First-principles data

- symmetrical tilt grain boundary (22-49)[1-100] in hcp ruthenium: PBEsol (remark: not checked against measurements) separation energy 5.11 J m⁻²